Computed values

rhombohedral As₅Fe₁₂ (space group R32, #155) was studied in r²SCAN, where its maximum on-site magnetic moment equals 2.99 μ_B, its μ_0M_s equals 1.51 T and its absolute DOS spin polarization at EF equals 39 %.
hexagonal EuGe₃ (space group P6₃/mmc, #194) was studied in r²SCAN, where its maximum on-site magnetic moment equals 6.78 μ_B, its μ_0M_s equals 0.00 T, its absolute DOS spin polarization at EF equals 0.00 % and its energetic preference for ferromagnetism over the lowest-lying alternative ordering equals -13 meV per magnetic atom.